ordered Cd₀.₁₂₅Zn₀.₈₇₅Se(1 0 0) surface (F4̄3m) by r²SCAN => surface energy 0.5 J/m2
CsNaBa₂Hg₂Se₂S₂F₂(1 5 0) surface (C2/m) by r2SCAN+rVV10 => surface energy 0.4 J/m2
ZrCo₂Si₂(1 0 4) surface (I4/mmm), no spin by r²SCAN => surface energy 2.3 J/m2
TlInCl2 (P213), (201) surface by r2SCAN+rVV10 => surface energy 0.3 J/m2
NiPtSi₂(1 1 1) surface (Pmn2₁), no spin by r²SCAN => surface energy 1.5 J/m2
TaWPt₂(0 0 1) surface (P4/mmm) by r²SCAN => surface energy 2.8 J/m2
TiO2 (P21/m), (101) surface by r²SCAN (remark: perhaps lowered by a distortion) => surface energy 0.5 J/m2; vs experiment: TiO2 (rutile, P42/mnm): mean surface energy 2.2 J/m² (surface enthalpy)
Ta6Nb3Hg3N4 (P-31m), (0001) surface by PBEsol => surface energy 0.8 J/m2